DFT results

| compound | system | method | remark | one third of the trace of the optical dielectric tensor |
|---|---|---|---|---|
| tetragonal (P42/nmc) ZrO2:V,N with V at a cation-site fraction of 6.25% and N at an anion-site fraction of 3.12% | σ = 0, single SQS configuration, Zr30V2O62N2 | r2SCAN+rVV10 | not checked against measurements | 5.30 |
| polar orthorhombic (Pca21) Hf0.5Zr0.5O2 with Zn on 6.25% of the cation sites and W on 6.25% of the cation sites | stress-free, one quasi-random Hf14Zr14Zn2W2O64 cell | DFT-HSE06 | not checked against measurements | 4.63 |
| monoclinic ZrO2, space group P21/c, with Ca on 6.25% and Ta on 12.5% of cation sites | σ = 0, single SQS configuration, Zr26Ta4Ca2O64 | r2SCAN+rVV10 | not checked against measurements | 4.90 |
| polar orthorhombic (Pca21) ZrO2 with La on 3.12% of the cation sites and V on 3.12% of the cation sites | stress-free, one quasi-random Zr30LaVO64 cell | DFT-PBEsol | not checked against measurements | 5.61 |
| P42/nmc-phase HfO2 containing La on 12.5% of cation sites and compensating vacancies on 3.12% of O sites, with the dopants filling one adjacent cation plane after another normal to the polar phase's a axis | fully relaxed Hf28La4O62 supercell | DFT-PBEsol | not checked against measurements; the tetragonal cell is distorted, and is tetragonal only on average | 5.10 |
| t-HfO2 (space group P42/nmc) co-doped with 3.12% La and 3.12% Y on cation sites plus 1.56% compensating V_O per O site | σ = 0, single SQS configuration, Hf30LaYO63 | DFT (LDA) | not checked against measurements; the tetragonal cell is distorted, and is tetragonal only on average | 5.14 |
| monoclinic ZrO2, space group P21/c, with Mg on 6.25% and Mo on 6.25% of cation sites | σ = 0, single SQS configuration, Zr28Mg2Mo2O64 | DFT-PBEsol | not checked against measurements | 5.51 |
| tetragonal (P42/nmc) ZrO2 with Ce on 12.5% of the cation sites, with the dopants filling adjacent cation planes in turn, normal to the polar phase's a axis | stress-free, Zr28Ce4O64 cell | r2SCAN+rVV10 | not checked against measurements | 5.35 |
| tetragonal (P42/nmc) ZrO2 with Al on 12.5% of the cation sites and compensating vacancies on 3.12% of the O sites, with the dopants filling adjacent cation planes in turn, normal to the polar phase's c axis | stress-free, Zr28Al4O62 cell | DFT-r2SCAN | not checked against measurements; the tetragonal cell is distorted, and is tetragonal only on average; the cell is held, and may deform if free | 4.73 |
| monoclinic ZrO2, space group P21/c, with Ca on 6.25% and Nb on 12.5% of cation sites | σ = 0, single SQS configuration, Zr26Nb4Ca2O64 | DFT (LDA) | not checked against measurements | 5.42 |
| tetragonal (P42/nmc) ZrO2 with Sc on 3.12% of the cation sites and H on 1.56% of the anion sites | stress-free, one quasi-random Zr31ScO63H cell | r2SCAN+rVV10 | not checked against measurements | 5.11 |
| polar orthorhombic (Pca21) Hf0.5Zr0.5O2 with Mg on 6.25% of the cation sites and Ta on 12.5% of the cation sites | stress-free, one quasi-random Hf13Zr13Ta4Mg2O64 cell | DFT (LDA) | not checked against measurements | 5.36 |
| Hf0.5Zr0.5O2:(Al,P) in the polar Pca2₁ phase, on 6.25% and 6.25% of cation sites respectively | σ = 0, single SQS configuration, Hf14Zr14Al2P2O64 | DFT (LDA) | not checked against measurements | 5.07 |
| monoclinic (P21/c) Hf0.5Zr0.5O2 with La on 12.5% of the cation sites, Ti on 6.25% of the cation sites and compensating vacancies on 3.12% of the O sites | stress-free, one quasi-random Hf13Zr13La4Ti2O62 cell | DFT-PBEsol | not checked against measurements | 5.17 |